First-principles data

Q: What does PET-OMAD-S (machine-learned potential) give for Rb2KI3Br6 in C2/m, No. 12?
A: The formation energy from the elements is -1.06 eV per atom.

Task: estimate the PBEsol result for MnFeCo2Si2 in Pmc2_1, No. 26.
Answer: magnetization M 0.90 μ_B/atom

Task: estimate the r2SCAN result for ScOs2Ge2 in I4/mmm.
Answer: V/N 17.0 Å³/atom

Q: What does PET-OMAD-S+D3(BJ) (machine-learned potential) give for CdZn3S3Se in Cm (on the lattice of MgZn3S3Se)?
A: The G_VRH is 25.08 GPa, the E_Hill is 68.21 GPa, the ν (Hill average) is 0.360, the longitudinal sound velocity vl (polycrystalline) is 4.796 km s⁻¹, the transverse acoustic velocity vT in polycrystalline form is 2.246 km s⁻¹ and the θD^el is 276.4 K.

Q: What does PBEsol give for Ba4Sn2SO7 in C2/m?
A: The V/N is 18.0 Å³/atom.

Task: estimate the r2SCAN+rVV10 result for ordered W0.5Mo0.5S0.25Se1.75 in P3m1, No. 156 (+1.5% (0001) biaxial strain).
Answer: a-axis length 3.339 Å, length of lattice vector c 25.91 Å, density 7.594 g/cm³, average nearest-neighbor distance 2.523 Å, distance from sulfur to the closest atom in its first coordination shell 2.438 Å and maximum distance from S to its first-shell neighbors 2.438 Å

Task: estimate the GAM result for UNi5 in F-43m (+2% biaxial strain in the (001) plane).
Answer: E_strain 6.806 meV/atom and average in-plane stress (σxx + σyy)/2 (tensile > 0) 4.560 GPa

Task: estimate the PET-OMAD-S (machine-learned potential) result for BiScTe3 in R3m, No. 160.
Answer: lowest optical-branch frequency at the BZ center (negative for an imaginary mode) 40.13 cm⁻¹

Q: What does PBEsol give for B19 MoRh (+2% (100) biaxial strain)?
A: The V/N is 14.7 Å³/atom.

Q: What does r2SCAN give for MgHg5S2Te4 in P3m1?
A: The V/N is 32.0 Å³/atom.

Task: estimate the PBEsol result for 15R-zinc sulfide (ε = +1.5% along [0001], all other strain components zero).
Answer: CBM effective mass 0.17 mₑ
In experiments on unstrained ZnS (phase not stated), the electron mass is 0.28 m_e (at Γ).

Task: estimate the r2SCAN result for MgAu2SnS4 in P-42m, No. 111.
Answer: formation energy from the elements -0.48 eV per atom